- Zr$_{6}$CN in P$\bar{3}$1c, B-on-N substitution, 1 out of 4: SG4 (remark: doubtful: it includes the strain energy of another functional's geometry) substitution energy E$_{sub}$ 3.51 eV
- Sc2CuSe in P21/m, S substituting for Se, 1 in 8: DFT-PBEsol (remark: doubtful: it relaxed to a cell whose proportions differ from the given one's by over 8%) substitution energy E$_{sub}$ -0.68 eV
- Cu$_{3}$AsS$_{4}$ in P$\bar{4}$3m, Sb-on-S substitution, 1 out of 16: DFT-PBEsol substitution energy E$_{sub}$ 1.27 eV
- β-magnesium molybdate, Sb-on-Mo substitution (site 2 of 2), 1 out of 4: DFT-PBEsol substitution energy E$_{sub}$ 5.85 eV